DFT results

OH-terminated α-cristobalite SiO2(101) with 4.9 single Si-OH groups per nm², band of the Si-O stretch of OH bonded to Si (mixed with the motion of the slab's own bonds; the lower in wavenumber of 2 such; one mode per cell) at the reacting site after the step O-H* + SiMe2(NMe2)2 → O-SiMe2(NMe2)* + HNMe2, slab model with a cell area of 1.6 nm²
functional: r2SCAN+rVV10
remark: not checked against measurements; the product may have lower forms
IR intensity per cell with the field normal to the surface: 35 km/mol